{"compound": "cubic Ta2WMo", "space_group": "F-43m, cubic", "method": "hybrid DFT (HSE06)", "density of states within about 0.4 eV of the Fermi energy [states/eV per atom]": 0.624}
{"compound": "hexagonal CaLa2Ag6", "space_group": "P6/mmm, hexagonal", "method": "PET-OMat-S (machine-learned potential)", "enthalpy of formation [eV atom⁻¹]": -0.30}
{"compound": "AlGa3Se4TeS", "space_group": "Pm", "method": "DFT (r2SCAN)", "conduction-band effective mass [m_e]": 0.41}
{"compound": "tetragonal CsAgCl2", "space_group": "P4/nmm, tetragonal", "system": "(100) surface, t_film = 7.4 Å", "method": "DFT (LDA)", "ionisation energy [eV]": 5.53}